Simulation summary

We ran DFT-r2SCAN on trigonal BiGeSbO6 [P312] and found that its largest shear thickness coupling k2 is 0.5 %, its largest clamped film e31f is 0.42 C/m² and its largest harvesting figure is 0.91 GPa. We ran DFT-r2SCAN on 2H β-CuSCN and found that its largest shear thickness coupling k2 is 0.2 %, its largest clamped film e31f is 0.07 C/m² and its largest harvesting figure is 0.1 GPa. When orthorhombic magnesium chromium oxide Mg3Cr2O8 [C222_1] is calculated with r2SCAN+U and HSE06, the largest shear thickness coupling k2 is 1.7 %, the largest clamped film e31f is 0.44 C/m² and the largest harvesting figure is 2.0 GPa. We ran DFT-r2SCAN on orthorhombic zinc beryllium oxide Zn3BeO4 [Pmn2_1] and found that its largest shear thickness coupling k2 is 8.7 %, its largest clamped film e31f is 1.04 C/m² and its largest harvesting figure is 12.9 GPa. We ran DFT-r2SCAN on tetragonal AgAl3As2Se2 [P-4m2] and found that its largest shear thickness coupling k2 is 0.3 %, its largest clamped film e31f is 0.09 C/m² and its largest harvesting figure is 0.1 GPa. We ran DFT-r2SCAN on rhombohedral Na3VO3S [R3c] and found that its largest shear thickness coupling k2 is 0.7 %, its largest clamped film e31f is 0.11 C/m² and its largest harvesting figure is 0.21 GPa. We ran DFT-r2SCAN on SrWON2 [P1] and found that its largest shear thickness coupling k2 is 34.1 %, its largest clamped film e31f is 3.82 C/m² and its largest harvesting figure is 26.7 GPa. When tetragonal barium hafnium titanium oxide Ba2HfTiO6 [P4mm] is calculated with DFT-r2SCAN, the largest shear thickness coupling k2 is 1.9 %, the largest clamped film e31f is 0.59 C/m² and the largest harvesting figure is 1.5 GPa. We ran r2SCAN+rVV10 and r2SCAN on hexagonal Mo2SeS3 [P-6m2] and found that its largest shear thickness coupling k2 is 0.0 %, its largest clamped film e31f is 0.00 C/m² and its largest harvesting figure is 0 GPa. We ran DFT-r2SCAN on hexagonal Li2BaSiO4 [P6_3cm] and found that its largest shear thickness coupling k2 is 5.4 %, its largest clamped film e31f is 0.68 C/m² and its largest harvesting figure is 4.9 GPa. When orthorhombic yttrium gold telluride YAuTe2 [Ima2] is calculated with r2SCAN+rVV10 and r2SCAN, the largest shear thickness coupling k2 is 0.3 %, the largest clamped film e31f is 0.45 C/m² and the largest harvesting figure is 1.4 GPa. We ran r2SCAN+rVV10 and r2SCAN on tetragonal Sr4BiSbO [I4mm] and found that its largest shear thickness coupling k2 is 7.2 %, its largest clamped film e31f is 0.53 C/m² and its largest harvesting figure is 1.6 GPa.